| formula | system | functional | remark | shortest Cl-Cu distance [Å] | shortest Cl-Cl distance [Å] | Bader charge of the Cl solute [e] | expansion normal to the boundary, relative to the clean one [Å] |
|---|---|---|---|---|---|---|---|
| Cl at the (114)[1-10] Σ9 STGB of fcc Cu | substituting for Cu, 3.69 solute atoms per nm² | r2SCAN meta-GGA | a lower structure may exist; the solute changed the boundary's structure | 2.35 | 2.53 | -0.44 | 0.43 |